Computed values

OH-terminated amorphous SiO2 (4.1 OH nm⁻²), reaction O-H* + O-B(OiPr)2* → (O)2B(OiPr)* + iPrOH (later ligand exchange; following O-H* + B(OiPr)3 → O-B(OiPr)2* + iPrOH; the grafted B is bonded to one O of the surface), cell area 1.45 nm² / HSE06-D3(BJ)//r2SCAN+rVV10 with a CCSD(T) cluster correction (remark: r2SCAN+rVV10 missed its lab check on barriers; one patch of a glass that a learned potential made) / Ea 1.07 eV / back-reaction barrier from the surface-bound products 0.47 eV / overall barrier for reaction and desorption, taken as the largest uphill energy difference from any earlier to any later state 1.07 eV